With DFT (r2SCAN), we obtain for O interstitial at the (112)[1-10] symmetric tilt GB in C11b MoSi$_{2}$ (minimum-energy interstitial configuration, one solute per 0.82 nm²) (remark: not checked against measurements) a segregation energy from an interstitial site in bulk MoSi2 (negative if bound) of -1.89 eV.
With DFT-PBEsol, we obtain for interstitial H at the coincidence interface of tetragonal MoSi2(110) with Ta-terminated WC-type TaN(0001) (one solute atom per 0.71 nm², matched at 4:9 surface cells, rotated by 0.1°, TaN strained by 2.8% and 2.5%) (remark: not checked against measurements; an idealized interface, with no sites tried inside the TaN) a segregation energy from an interstitial site in bulk MoSi2 (negative if bound) (most stable site) of -1.05 eV.
Calculations on interstitial O at the coincidence interface of tetragonal MoSi2(110) with β-Si3N4(0001) (most stable interstitial site, one solute atom per 0.53 nm², matched at 3:1 surface cells, rotated by 29.9°, Si3N4 strained by 3.1% and 2.8%) with DFT (r2SCAN) (remark: not checked against measurements; an idealized interface, with no sites tried inside the Si3N4) yield a segregation energy from an interstitial site in bulk MoSi2 (negative if bound) of -4.13 eV.
Calculations on interstitial N at the coincidence interface of tetragonal MoSi2(110) with Ti(0001) (lowest-energy interstice, 1 solute/0.71 nm², 4:9 surface cells, 0.1° twist, 2.8% and 2.5% strain in Ti) with DFT (r2SCAN) (remark: not checked against measurements; an idealized interface, with no sites tried inside the Ti) yield a segregation energy from an interstitial site in bulk MoSi2 (negative if bound) of -5.75 eV.
Calculations on interstitial O at the coincidence interface of tetragonal MoSi2(110) with N-terminated wurtzite AlN(000-1) (minimum-energy interstitial site, 1 solute atom/0.71 nm², supercell matching 4:9 surface cells, rotation θ = 0.1°, ε(AlN) = -2.8%, -3.1%) with DFT (r2SCAN) (remark: not checked against measurements; an idealized interface, with no sites tried inside the AlN) yield a segregation energy from an interstitial site in bulk MoSi2 (negative if bound) of -4.64 eV.
With DFT (r2SCAN), we obtain for interstitial H at the coincidence interface of tetragonal MoSi$_{2}$(110) with N-terminated TiN(111) (area per solute 0.71 nm², supercell with 4:9 surface cells, rotation angle 0.1°, in-plane strains in TiN of 0.9% and 0.6%) (remark: not checked against measurements; an idealized interface, with no sites tried inside the TiN) a segregation energy from an interstitial site in bulk MoSi2 (negative if bound) (most stable site) of -1.39 eV.